DFT results

| Formula | Symmetry | Case | Method | Result |
|---|---|---|---|---|
| VPtTe4 | P2/m | -0.8% uniaxial strain along [100] | PBE+D3(BJ) | unit-cell edge length a 5.579 Å; b 3.839 Å; length of lattice vector c 6.857 Å; crystal density 8.552 g/cm3; nearest-neighbor distance averaged over all atoms 2.690 Å; shortest Te nearest-neighbour distance 2.675 Å |
| Bi₂MgNi₂Ti | #160 | -2% biaxial strain in the (0001) plane | PBEsol | unit-cell edge length a 4.207 Å; length of lattice vector c 21.50 Å; crystal density 9.186 g/cm3; nearest-neighbor distance averaged over all atoms 2.581 Å; shortest Mg nearest-neighbour distance 2.624 Å; longest Mg bond length in the first coordination shell 3.032 Å |
| ordered CuGa₀.₅Al₀.₅O₂ | #164 | -2% biaxial strain in the (0001) plane | PBEsol | unit-cell edge length a 2.853 Å; length of lattice vector c 11.45 Å; crystal density 5.917 g/cm3; nearest-neighbor distance averaged over all atoms 1.872 Å; shortest Cu nearest-neighbour distance 1.850 Å; longest Cu bond length in the first coordination shell 1.856 Å |
| Ag₂CuSn | #225 | - | PBEsol | unit-cell edge length a 6.478 Å; crystal density 9.726 g/cm3; nearest-neighbor distance averaged over all atoms 2.805 Å |